formula  symmetry  theory  remark  result
RuZr3Ba24O31S  No. 99  DFT (r2SCAN)  -  maximum magnetic moment on an individual atom 2.06 μB; magnetization 0.00 T; energy advantage of parallel spin alignment over the best alternative arrangement -1.6 meV per magnetic atom
Al3Zn2CuO8  No. 166  DFT (r2SCAN)  -  maximum magnetic moment on an individual atom 0.99 μB; magnetization 0.00 T; energy advantage of parallel spin alignment over the best alternative arrangement -46 meV per magnetic atom
VCr3O6  No. 148  r2SCAN+U  -  maximum magnetic moment on an individual atom 2.45 μB; magnetization 0.00 T; energy advantage of parallel spin alignment over the best alternative arrangement -34 meV per magnetic atom
VW6MnZn8Al16  Pm  r2SCAN+rVV10  the magnetic order is undecided  maximum magnetic moment on an individual atom 3.05 μB; magnetization 0.06 T; absolute spin polarisation at the Fermi level 28 %; energy advantage of parallel spin alignment over the best alternative arrangement 1 meV per magnetic atom